Computed values

PBE gives Cl substituting for O (next to 2 Si) in HfSiO4 (Cmmm) (12.5% Cl) (remark: doubtful) a b of 7.635 Å and a ⟨dNN⟩ (dopant site, 2-fold coordination) of 2.442 Å.
PBEsol gives Bi substituting for Ge (7-fold site) in Pt3Ge2 (Cmcm) (25% Bi) a b of 12.31 Å, a unit-cell parameter c of 7.994 Å, a ⟨dNN⟩ (dopant site, 7-fold coordination) of 2.765 Å and a lattice volume change on a per-atom basis of 6.874 %.
PBEsol predicts that selenium monosulfide (C2, No. 5) (remark: doubtful) has a b of 4.127 Å and a unit-cell parameter c of 7.230 Å.
PBE gives Cl_O (site 4 of 4) in GeSi3O8 (Pmmm, No. 47) (12.5% Cl-doped) (remark: doubtful) a b of 8.116 Å.
PBEsol predicts that Fe3Ni (Cmmm, No. 65) has a b of 3.900 Å, a unit-cell parameter c of 7.819 Å, a calculated density of 8.570 g cm⁻³, an average nearest-neighbor distance of 2.413 Å and a minimum atomic pair distance r_min of 2.410 Å.
r²SCAN predicts that Sb_S (site 1 of 2) in lithium hydrosulfide (Pmc2_1, No. 26) (substitution level 1/8) has a b of 4.158 Å, a unit-cell parameter c of 7.896 Å, a mean distance between the dopant and the closest atom of 1.710 Å and a lattice volume change on a per-atom basis of 6.524 %.
r²SCAN gives Ge_Ga (site 1 of 2) in Ga2Al3As5 (Cm, No. 8) (substitution level 1/6) a b of 4.031 Å, a ⟨dNN⟩ (dopant site, 4-fold coordination) of 2.514 Å and a lattice volume change on a per-atom basis of 0.988 %.
PBE+D3(BJ) gives a sheet of SnO (Pmn21) (1 layer) (remark: doubtful) a b of 3.853 Å.
PBE gives Ti_Nb (3-fold site) in KLiNb2O6 (P1, No. 1) (substitution level 1/6) a b of 5.340 Å, a ⟨dNN⟩ (dopant site, 3-fold coordination) of 1.863 Å and a lattice volume change on a per-atom basis of -0.711 %.
PBE predicts that Ag substituting for Si in GeSi2O6 (C2) (1 in 8) has a b of 4.896 Å, a unit-cell parameter c of 5.779 Å and a ⟨dNN⟩ (dopant site, 4-fold coordination) of 1.988 Å.